DFT results

Ta3W4Mo2 (P-3m1), (0001) surface, 16.5 Å film | DFT-PBEsol | surface energy γ 3.57 J m-2
Ir2AuZn3 (Cmmm), neutral Zn-on-Ir antisite, 24-atom cell | hybrid DFT (HSE06) | density of states within about 0.4 eV of the Fermi energy 0.203 states/eV per atom
tetragonal ordered Ta$_2$Ge$_{0.5}$Si$_{0.5}$ (P4/mcc), (101) slab, 7.9 Å film | hybrid DFT (HSE06) (remark: doubtful: it includes the strain energy of another functional's geometry) | surface energy γ 2.59 J m-2
BaMo2O6 (C2/m) | DFT-PBEsol (remark: doubtful) | CBM effective mass 2.18 m_0